First-principles data

[optB88-vdW] Ag₂BiPd₃ (space group Cmmm): formation energy = -0.11 eV per atom
[hybrid DFT (HSE06)] F₅InMg (space group C2/c): formation energy = -3.09 eV per atom
[PET-OMat-S (machine-learned potential)] C₅Nb₄Ta (space group I4/m): formation energy = -0.55 eV per atom
[MACE-MPA-0 (machine-learned potential)] AgNi₂Pb (space group I4/mmm): formation energy = 0.21 eV per atom
[hybrid DFT (HSE06)] Cd₅MgSeTe₅ (space group P3m1) (remark: doubtful: it includes the strain energy of another functional's geometry): formation energy = -0.70 eV per atom
[OFR2] Cl₄Cs₂I₂Ta (space group I4/mmm) (remark: doubtful: it includes the strain energy of another functional's geometry): formation energy = -1.61 eV per atom
[hybrid DFT (HSE06)] NaO₆SbSc₂ (space group R3): formation energy = -2.69 eV per atom
[vdW-DF3-opt2] CdHg5S5Se (space group P3m1): formation energy = -0.26 eV per atom